With DFT (PBEsol), we obtain for TiSnO4 (Pnc2) (-0.8% uniaxial strain along [010]) an E(ε) − E(0) of 0.346 meV atom⁻¹ and a stress along the uniaxial loading direction (positive for tension) of -1.185 GPa.
With DFT (PBEsol), we obtain for CrVTe₄ (#74) (P = 2 GPa) a net magnetization of 0.62 μB/atom.
With HSE06@PBE, we obtain for K₃Ta₂NbO₉ (#123) (biaxially strained by +2% in the (110) plane, cell otherwise fixed) a calculated minimum direct energy gap of 3.997 eV.
Calculations on In₂GaAsSb₂ (#12) (ordering with C2 symmetry, 50% of pairs unlike) with PET-MAD-S 1.6 (machine-learned potential) yield a bulk modulus B0 of 55 GPa.
Calculations on TiTaMo4 (P2/m) (+1.5% biaxial strain in the (001) plane) with EAM (force field) yield an atomic volume of 16.6 Å3/atom.
Calculations on In₂PAs (#115) (uniaxial strain ∥ [001]: +1%) with DFT-LDA yield a lowest q = 0 optical phonon frequency ν_opt (minus sign if imaginary) of 56.83 1/cm.
Calculations on Zr₁₁VO₂₄ (#25) (+3% biaxial strain parallel to (001)) with DFT (PBE) yield a net magnetization of 0.03 μB/atom.
Calculations on LiYS₂ (#166) with r2SCAN meta-GGA yield an atomic volume of 20.4 Å3/atom.